Simulation summary

HfMoAl (Amm2) by r2SCAN -> 400–700 nm absorption cross section per volume of a sphere in water in the small-particle limit 13 μm²/μm³, 700–1350 nm absorption cross section per volume of a sphere in water in the small-particle limit 4.2 μm²/μm³
Ca3Rh (Cmcm) by r2SCAN+rVV10 -> 400–700 nm absorption cross section per volume of a sphere in water in the small-particle limit 32 μm²/μm³, 700–1350 nm absorption cross section per volume of a sphere in water in the small-particle limit 7.2 μm²/μm³
ZrTi2Co2 (Cmc2_1) by r2SCAN -> 400–700 nm absorption cross section per volume of a sphere in water in the small-particle limit 9.9 μm²/μm³, 700–1350 nm absorption cross section per volume of a sphere in water in the small-particle limit 4.2 μm²/μm³
CuAu3Al2 (C2/m) by r2SCAN -> 400–700 nm absorption cross section per volume of a sphere in water in the small-particle limit 15 μm²/μm³, 700–1350 nm absorption cross section per volume of a sphere in water in the small-particle limit 4.0 μm²/μm³
LuAl (Pbcm) by r2SCAN -> 400–700 nm absorption cross section per volume of a sphere in water in the small-particle limit 17 μm²/μm³, 700–1350 nm absorption cross section per volume of a sphere in water in the small-particle limit 4.6 μm²/μm³
HfTiC (P3m1) by r2SCAN -> 400–700 nm absorption cross section per volume of a sphere in water in the small-particle limit 14 μm²/μm³, 700–1350 nm absorption cross section per volume of a sphere in water in the small-particle limit 7.8 μm²/μm³
IrIn6 (P4/mmm) by r2SCAN -> 400–700 nm absorption cross section per volume of a sphere in water in the small-particle limit 11 μm²/μm³, 700–1350 nm absorption cross section per volume of a sphere in water in the small-particle limit 2.3 μm²/μm³
Mo2Rh9Zn (P4/mmm) by r2SCAN -> 400–700 nm absorption cross section per volume of a sphere in water in the small-particle limit 6.2 μm²/μm³, 700–1350 nm absorption cross section per volume of a sphere in water in the small-particle limit 2.1 μm²/μm³
La2NiPt3In2 (P3m1) by r2SCAN -> 400–700 nm absorption cross section per volume of a sphere in water in the small-particle limit 22 μm²/μm³, 700–1350 nm absorption cross section per volume of a sphere in water in the small-particle limit 6.4 μm²/μm³
SrFeC (P4/nmm) by r2SCAN+rVV10 -> 400–700 nm absorption cross section per volume of a sphere in water in the small-particle limit 28 μm²/μm³, 700–1350 nm absorption cross section per volume of a sphere in water in the small-particle limit 7.9 μm²/μm³
BaNi2Sn2 (P4/nmm) by r2SCAN -> 400–700 nm absorption cross section per volume of a sphere in water in the small-particle limit 26 μm²/μm³, 700–1350 nm absorption cross section per volume of a sphere in water in the small-particle limit 7.0 μm²/μm³
La2Sn3 (P4/mbm) by r2SCAN -> 400–700 nm absorption cross section per volume of a sphere in water in the small-particle limit 14 μm²/μm³, 700–1350 nm absorption cross section per volume of a sphere in water in the small-particle limit 5.7 μm²/μm³